First-principles data

Calculations on a neutral S-on-P antisite in a sheet of AuPS2 (32-atom cell) with DFT-r2SCAN yield a total spin moment per cell of 1 μB and a maximum atom-resolved spin moment of 0.104 μB.
With DFT-PBEsol, we obtain for a tungsten-for-zinc substitution in wurtzite zinc selenide (1 in 18) (remark: doubtful: the moment doesn't fit the electron count, so bands are partly filled on this k-mesh) a total spin moment per cell of 3.75 μB and a maximum atom-resolved spin moment of 2.017 μB.
With DFT-r2SCAN, we obtain for a fluorine-for-oxygen substitution in Ba2RuFeO6 (space group No. 225) (1 in 24) (remark: not the ground state; doubtful: the cells may be in different spin or electronic states, so their differences needn't come from the stated change) a total spin moment per cell of 25 μB.
With DFT-r2SCAN, we obtain for a neutral missing sodium atom (site 2 of 2) in Na2TlBiI6 (space group No. 146) (30-atom cell) (remark: doubtful: the moment doesn't fit the electron count, so bands are partly filled on this k-mesh) a total spin moment per cell of 0.777 μB and a maximum atom-resolved spin moment of 0.144 μB.
Calculations on a sulfur-for-oxygen substitution (site 1 of 6) in CoI2O6 (space group No. 4) (1 in 24) with DFT-PBEsol yield a total spin moment per cell of 12 μB and a maximum atom-resolved spin moment of 2.477 μB.
With DFT-r2SCAN, we obtain for a neutral missing barium atom in BaAlSnH (space group No. 156) (36-atom cell) (remark: doubtful: the moment doesn't fit the electron count, so bands are partly filled on this k-mesh) a total spin moment per cell of 1.5 μB and a maximum atom-resolved spin moment of 0.135 μB.
Calculations on a selenium-for-chlorine substitution in double perovskite cesium sodium yttrium chloride (1 in 24) with DFT-PBEsol yield a total spin moment per cell of 1 μB and a maximum atom-resolved spin moment of 0.622 μB.
Calculations on a zinc-for-aluminum substitution in B1 aluminum nitride (1 in 16) with DFT-HSE06 (remark: doubtful) yield a total spin moment per cell of 1 μB.
Calculations on a neutral missing titanium atom (site 1 of 3) in Ti3CrAl2C2 (space group No. 156) (32-atom cell) with DFT-PBEsol (remark: doubtful) yield a total spin moment per cell of 0.968 μB.
Calculations on a neutral selenium interstitial in CsKSeF6 (space group No. 149) (27-atom cell) with PBEsol+SOC (remark: doubtful: the moment doesn't fit the electron count, so bands are partly filled on this k-mesh) yield a total spin moment per cell of 1.839 μB, a maximum atom-resolved spin moment of 0.969 μB and a maximum absolute local orbital moment of 0.042 μB.
Calculations on an arsenic-for-sulfur substitution in Mg4SSe3 (space group No. 31) (1 in 8) with DFT (LDA) yield a total spin moment per cell of 1 μB and a maximum atom-resolved spin moment of 0.286 μB.
With MN15-L, we obtain for a neutral missing magnesium atom (site 2 of 4) in Mg4Sn3Ge3O16 (space group No. 156) (26-atom cell) a total spin moment per cell of 2 μB and a maximum atom-resolved spin moment of 0.388 μB.
Calculations on a gallium-for-zinc substitution (site 1 of 2) in MgHgZn2Te4 (space group No. 82) (1 in 8) with DFT-PBEsol (remark: doubtful) yield a total spin moment per cell of 0.243 μB and a maximum atom-resolved spin moment of 0.044 μB.
Calculations on a strontium-for-lanthanum substitution in Ba2LaTaO6 (space group No. 12) (1 in 4) with RS-DDH yield a total spin moment per cell of 1 μB and a maximum atom-resolved spin moment of 0.117 μB.
Calculations on a sulfur-for-oxygen substitution (next to 2 Zr) in gadolinium zirconate (Gd2Zr2O7) (space group No. 227) (1 in 28) with DFT-r2SCAN yield a total spin moment per cell of 56 μB and a maximum atom-resolved spin moment of 6.929 μB.
With DFT-r2SCAN, we obtain for a neutral Al-on-Ni antisite in Ni3Al (space group P63/mmc) (24-atom cell) (remark: doubtful) a total spin moment per cell of 0.825 μB.
With rev-vdW-DF2, we obtain for Sb substituting for Te in Ga2TeSe (space group P-6m2) (1 in 8) (remark: doubtful) a total spin moment per cell of 0.229 μB and a maximum atom-resolved spin moment of 0.013 μB.
Calculations on a selenium-for-bromine substitution in SnZrBr6 (space group No. 148) (1 in 24) with DFT-r2SCAN yield a total spin moment per cell of 1 μB and a maximum atom-resolved spin moment of 0.312 μB.
Calculations on a cadmium-for-tin substitution in ilmenite-type zinc metastannate (space group No. 148) (25% Cd) with DFT-PBEsol yield a total spin moment per cell of 2 μB and a maximum atom-resolved spin moment of 0.289 μB.
With DFT-PBEsol, we obtain for a cadmium-for-silver substitution in Rb5AgO2Te (space group No. 123) (1 in 4) a total spin moment per cell of 0.926 μB and a maximum atom-resolved spin moment of 0.049 μB.
Calculations on a neutral missing phosphorus atom in CsKCd2P2 (space group No. 164) (24-atom cell) with TM (remark: doubtful) yield a total spin moment per cell of 0.498 μB and a maximum atom-resolved spin moment of 0.030 μB.
Calculations on a neutral nitrogen antisite on the carbon site in Mn2RuC6N6 (space group No. 162) (30-atom cell) with DFT-PBEsol yield a total spin moment per cell of 1 μB and a maximum atom-resolved spin moment of 4.162 μB.
With DFT-r2SCAN, we obtain for a neutral Pt-on-La antisite in La2NiPtO6 (space group C2/m) (30-atom cell) (remark: not the ground state; doubtful) a total spin moment per cell of 7 μB.
Calculations on an antimony-for-cadmium substitution in K2BaCd2Te4 (space group No. 2) (1 in 6) with DFT-PBEsol yield a total spin moment per cell of 1 μB and a maximum atom-resolved spin moment of 0.318 μB.
With r²SCAN+rVV10, we obtain for a bromine-for-sulfur substitution in Sc3CrS6 (space group No. 148) (16.7% Br) a total spin moment per cell of 4 μB and a maximum atom-resolved spin moment of 3.474 μB.
With r²SCAN+rVV10, we obtain for a bromine-for-selenium substitution (site 4 of 4) in InGaSe2 (space group No. 156) (1 in 16) (remark: doubtful: the moment doesn't fit the electron count, so bands are partly filled on this k-mesh) a total spin moment per cell of 0.556 μB and a maximum atom-resolved spin moment of 0.046 μB.
Calculations on a titanium-for-yttrium substitution in BaYF5 (space group No. 123) (1 in 4) with vdW-DF-C09 yield a total spin moment per cell of 1 μB and a maximum atom-resolved spin moment of 0.934 μB.
Calculations on V substituting for Mo in wolframite-type MgMoO4 (space group P2/c) (1 in 4) with DFT-r2SCAN yield a total spin moment per cell of 1.001 μB and a maximum atom-resolved spin moment of 0.250 μB.
With DFT-r2SCAN, we obtain for Sr substituting for Gd in RbGdTe4 (space group P4/nbm) (1 in 4) (remark: doubtful) a total spin moment per cell of 20.88 μB and a maximum atom-resolved spin moment of 7.103 μB.
Calculations on a neutral missing manganese atom (site 2 of 3) in Mn5O8 (space group No. 166) (26-atom cell) with HSEsol yield a total spin moment per cell of 31 μB and a maximum atom-resolved spin moment of 4.229 μB.
Calculations on Zn substituting for Li in Li3NbO4 (space group I-43m) (1 in 12) with r²SCAN+D3(BJ) yield a total spin moment per cell of 1 μB and a maximum atom-resolved spin moment of 0.326 μB.
With mBEEF, we obtain for a neutral missing magnesium atom (site 2 of 2) in Mg2AlBiO6 (space group No. 146) (40-atom cell) a total spin moment per cell of 2 μB and a maximum atom-resolved spin moment of 0.381 μB.